Calculated properties

Formula, Case, Functional, Remark, "Core-level Hf 4f7/2 binding energy (from the vacuum level of the adsorbate-free surface, calibrated to one measured line) [eV]"
hydroxylated (-111) surface of monoclinic HfO2 with 2.3 terminal and 2.3 bridging OH groups per nm², "surface Hf atom (bonded to 5 O, and to O of the adsorbate; 1.6 Å below the adsorbate-free surface's top heavy atom) beside intact adsorbed CF3COOH, coverage 0.76 × 10¹⁴ cm⁻²", r2SCAN ΔSCF on r2SCAN+rVV10 geometries, "its lab check passed, but had no case like this; its calibration, in a metal, may not carry over; at best metastable, as a reacted form is lower; a bond of the surface opens; less sure for a transition metal in a compound", 21.28